Computed values

With HISS, we obtain for Y₂BaS₃ in P3̄m1, no. 164 an electronic density of states near the Fermi level (within about 0.4 eV) of 0.317 states/eV per atom.
Calculations on InAl2P2As in Imm2 with DFT-LDA yield a calculated band gap Eg of 1.3 eV.
Calculations on a (110)-oriented film of Mg₃CaSr₂ (slab thickness of about 9 Å, indexed in the ordered cell, Ca atoms nearest the surface replaced with Na) with GGA-PBEsol yield an avg. NN distance rNN of 3.392 angstrom, a thickness between the outermost atoms of 5.775 angstrom and a minimum distance d_min from a substitution site to any atom in the rest of the slab of 3.357 angstrom.
With GGA-PBEsol, we obtain for the Mn₃Ge (101̄1) surface in P6₃/mmc, no. 194 (9.0 Å thick layer) (remark: doubtful) a magnetic moment of 1.0 μB per atom.